Computed values

| compound | symmetry | system | theory | remark | result |
|---|---|---|---|---|---|
| In2AsSb | P-4m2 | - | DFT (PBE) | doubtful | stiffness matrix element C44 25.66 GPa; VRH Poisson's ratio 0.307; theoretical Vickers hardness (H_v, empirical model) 2.808 GPa; v_L (polycrystal) 3.528 km/s; shear sound speed (polycrystalline) 1.862 km/s; Debye temperature from elastic constants 193.2 K |
| NbSnS3Se | P3m1 | - | PBE+D3(BJ) | - | cell volume per atom 21.0 A^3/atom |
| PbCdSeTe | R3m | -1.2% biaxial strain in the (10-10) plane | PET-OMat-S (machine-learned potential) | - | strain-induced change in total energy 1.762 meV/atom; mean in-plane stress σ_∥ (positive = tensile) -0.814 GPa |
| Zr2Nb3C2N3 | R3m | at 12 GPa | r2SCAN meta-GGA | - | lattice parameter a 3.158 angstrom; c lattice constant 38.51 angstrom; volumetric mass density 7.898 g/cm3; average nearest-neighbor distance 2.209 angstrom; distance from nitrogen to the closest atom in its first coordination shell 2.218 angstrom; d_max from N to its first coordination shell 2.286 angstrom |
| Li4Sr | P63/mmc | +1.2% uniaxial strain along [0001] | DFT (PBE) | - | mean transverse normal strain -0.380 % |
| K2NiO2 | I4/mmm | -1.2% biaxial strain in the (001) plane | SevenNet-l3i5 (machine-learned potential) | - | lowest ω_opt(Γ) (< 0 if imaginary) 99.15 1/cm |
| Th2InH4 | I4/mcm | - | r2SCAN meta-GGA | - | stiffness matrix element C33 219.2 GPa; stiffness matrix element C44 58.77 GPa; VRH Poisson's ratio 0.235; v_L (polycrystal) 4.348 km/s; shear sound speed (polycrystalline) 2.560 km/s; Debye temperature from elastic constants 348.9 K |
| wolframite-type ScTaO4 | P2/c | -3% biaxial strain in the (001) plane | DFT (PBEsol) | - | cell volume per atom 11.1 A^3/atom |
| WMoS4 | P-6m2 | - | rev-vdW-DF2 | - | lowest ω_opt(Γ) (< 0 if imaginary) 28.73 1/cm |
| SiC | P-6m2 | +3.6% biaxial strain in the (0001) plane, other dimensions held | rev-vdW-DF2 | - | strain-induced change in total energy 69.62 meV/atom; mean in-plane stress σ_∥ (positive = tensile) 20.61 GPa |
| CuCo3 | Cmmm | - | DFT (PBE) | - | net magnetic moment μ 1.24 μB/atom |
| TaWAs2 | Pmm2 | -1.5% uniaxial strain along [001], other dimensions held | DFT (PBEsol) | - | average nearest-neighbor distance 2.557 angstrom; distance from tantalum to the closest atom in its first coordination shell 2.571 angstrom; d_max from Ta to its first coordination shell 2.573 angstrom |